DFT results

With r²SCAN on HSE06 geometries, we obtain for Ag incorporated on the Hf sublattice (Ag_Hf) in baddeleyite-type hafnium oxide (charge 0, spin 1/2, about C1 symmetry, nucleus: O with 1 Ag at 1.97 Å and 2 Hf at 2.09 to 2.12 Å, 2.76 Å from the atom with the most spin) (remark: in a test radical the isotropic part was over 25% off the all-electron value) a ¹⁷O hyperfine coupling (A_xx + A_yy + A_zz)/3 of -7.54 MHz and an anisotropic ¹⁷O hyperfine coupling constant b (A∥ = a + 2b) of -4.43 MHz. With HSE06 hybrid DFT, we obtain for a La–F defect pair (La_Hf–F_O) in ordered Hf0.5Zr0.5O2 (Pc) (polar orthorhombic phase, Hf and Zr in alternate (001) planes, charge +1, spin 1/2, on the O site with 1 Hf and 2 Zr at a mean 2.11 Å, about C1 symmetry, nucleus: O with 1 O at 2.07 Å, 1 Hf at 2.10 Å, 1 Zr at 2.11 Å and 1 La at 2.32 Å, with the most spin) (remark: a lower, rearranged state exists) a ¹⁷O hyperfine coupling (A_xx + A_yy + A_zz)/3 of -61.0 MHz, an anisotropic ¹⁷O hyperfine coupling constant b (A∥ = a + 2b) of -85.4 MHz, an eQV_zz/h at the ¹⁷O nucleus of -8.86 MHz, an EFG asymmetry (V_xx − V_yy)/V_zz of 0.38, a local spin population from Voronoi analysis of 0.518 electrons and a net s-electron spin within the atom's projector augmented-wave sphere of 0.011 electrons. With HSE06 hybrid DFT, we obtain for Nb on Zr's site next to a vacancy of O in monoclinic ZrO2 (P21/c) (charge -1, spin 1, on the O site with 4 Zr at a mean 2.21 Å, about C1 symmetry, nucleus: O with 3 Zr at 2.14 to 2.23 Å and 1 Nb at 2.25 Å, 2.25 Å from the atom with the most spin) a ¹⁷O hyperfine coupling (A_xx + A_yy + A_zz)/3 of 1.51 MHz, an anisotropic ¹⁷O hyperfine coupling constant b (A∥ = a + 2b) of 1.36 MHz, an eQV_zz/h at the ¹⁷O nucleus of -1.16 MHz, an EFG asymmetry (V_xx − V_yy)/V_zz of 0.59, a local spin population from Voronoi analysis of 0.061 electrons and an atomic p spin population ρ_p (PAW sphere) of 0.007 electrons. With r²SCAN on HSE06 geometries, we obtain for Rh at an interstitial site (Rh_i) in α-alumina (R-3c) (charge 0, spin 1/2, about C1 symmetry, nucleus: O with 4 Al at 1.82 to 2.20 Å and 1 Rh at 2.10 Å, 2.1 Å from the atom with the most spin) (remark: in a test radical the isotropic part was over 25% off the all-electron value) a ¹⁷O hyperfine coupling (A_xx + A_yy + A_zz)/3 of -38.8 MHz and an anisotropic ¹⁷O hyperfine coupling constant b (A∥ = a + 2b) of -11.2 MHz. Calculations on a H–Fe defect pair (H_i–Fe_Ga) in β-gallium oxide (charge 0, spin 2, on the Ga site with 6 O at a mean 2.00 Å, about C1 symmetry, nucleus: O with 2 Ga at 1.81 to 1.82 Å and 1 Fe at 1.99 Å, 1.99 Å from the atom with the most spin) with HSE06 hybrid DFT yield a ¹⁷O hyperfine coupling (A_xx + A_yy + A_zz)/3 of -12.4 MHz, an anisotropic ¹⁷O hyperfine coupling constant b (A∥ = a + 2b) of -1.06 MHz, an eQV_zz/h at the ¹⁷O nucleus of 5.96 MHz, an EFG asymmetry (V_xx − V_yy)/V_zz of 0.37, a local spin population from Voronoi analysis of 0.061 electrons and a net s-electron spin within the atom's projector augmented-wave sphere of 0.005 electrons. With r²SCAN on HSE06 geometries, we obtain for a Si–N defect pair (Si_Hf–N_O) in hafnium silicate (I41/amd) (charge -2, spin 1/2, about C1 symmetry, nucleus: O with 2 Si at 1.64 to 1.77 Å and 1 Hf at 2.31 Å, 1.77 Å from the atom with the most spin) (remark: in a test radical the isotropic part was over 25% off the all-electron value) a ¹⁷O hyperfine coupling (A_xx + A_yy + A_zz)/3 of -85.3 MHz and an anisotropic ¹⁷O hyperfine coupling constant b (A∥ = a + 2b) of -7.28 MHz. With HSE06 hybrid DFT, we obtain for Tc incorporated on the Mg sublattice (Tc_Mg) in rock salt magnesium oxide (charge +2, spin 3/2, about Oh symmetry, nucleus: O with 1 Tc at 2.02 Å and 5 Mg at 2.15 to 2.24 Å, 2.02 Å from the atom with the most spin, mean of 6 alike) a ¹⁷O hyperfine coupling (A_xx + A_yy + A_zz)/3 of -1.65 MHz, an anisotropic ¹⁷O hyperfine coupling constant b (A∥ = a + 2b) of 3.08 MHz, an eQV_zz/h at the ¹⁷O nucleus of -3.00 MHz, an EFG asymmetry (V_xx − V_yy)/V_zz of 0.00, a local spin population from Voronoi analysis of 0.097 electrons and a net s-electron spin within the atom's projector augmented-wave sphere of 0.001 electrons.